We ran transition-state theory on r2SCAN+rVV10 (no better than guessing on published processes) on the initial uptake of MoO2Cl2 after the inhibitor aniline (100 Pa; a layer with a one-molecule gap in each cell wherever it stays) on bare Mo(110) versus 4H-SiC(0001), with one OH on each top Si atom (precursor at 10 Pa) (remark: this method missed its lab check on sticking probabilities; first steps on ideal surfaces, not a film's selectivity; this approach missed its lab check on selectivity; uptake on Mo(110) may be too high; uptake on hydroxylated SiC is rough) and found that its log₁₀(r(Mo(110))/r(hydroxylated SiC)), T = 250 °C is 8.4, its log₁₀(r(Mo(110))/r(hydroxylated SiC)), T = 400 °C is 7.8 and its log₁₀(r(Mo(110))/r(hydroxylated SiC)), T = 550 °C is 7.5.